| Crystal | Space group | Case | Method | Calculated smallest direct gap [eV] |
|---|---|---|---|---|
| Bi2O2Se | No. 139 | (110) biaxial strain, ε∥ = +3.6%, ε⊥ = 0 | HSE06@PBE | 1.776 |